First-principles data

r²SCAN run on WCoIr (Imma) finished: average DOS within approximately ±0.2 eV of the Fermi level = 0.937 states/eV per atom, spin polarization near EF = -27.51 %, largest single-site spin moment (m_max) = 1.504 μ_B